A Sn-on-In substitution (SnIn) (site 2 of 2) in monoclinic Al3GaIn2P6 [No. 6] (1 out of 4) was studied in HSE06, where its calculated widest gap near the Fermi level equals 1.588 eV and its calculated gap between filled and empty levels equals 0.000 eV.
Cs4TlCl5 [I4] was studied in HSE06, where its calculated widest gap near the Fermi level equals 5.276 eV and its calculated gap between filled and empty levels equals 5.276 eV.
a (001)-oriented orthorhombic I3Tl surface [No. 62] (4.8 Å thick film) was studied in PET-MAD-S 1.6 (machine-learned potential), where its surface energy equals 0.09 J/m².
Sb substituting for Si (site 2 of 2) in LuSi2NbO8 [I-4] (1 in 8) was studied in HSE06 (remark: doubtful: it includes the strain energy of another functional's geometry), where its substitution energy equals 7.06 eV.
Within optB88-vdW, Cu substituting for Ni (site 1 of 3) in TaNi7 [P-6m2] (1 in 21) (remark: doubtful: it includes the strain energy of another functional's geometry) is found to have a substitution energy of -0.02 eV.
Pd4Se5S3 [R3] was studied in TPSS (remark: doubtful: it includes the strain energy of another functional's geometry), where its formation energy equals -0.16 eV per atom.
Within r²SCAN, a Ti-on-Ta substitution (TiTa) in orthorhombic FO2Ta [No. 74] (1 out of 8) is found to have a lattice constant a of 5.602 Å, a lattice constant b of 7.647 Å, a lattice constant c of 5.612 Å, a mean distance from the doped site to its 6 nearest neighbours of 1.957 Å and a change in volume per atom of -0.930 %.
a (10-10)-oriented rhombohedral Rh4Sc2SnZn surface [No. 166] (3.8 Å thick film) was studied in r²SCAN, where its mean distance to the nearest neighbour equals 2.519 Å, its distance between the film's outermost nuclei equals 2.898 Å and its shortest distance between two atoms equals 2.354 Å.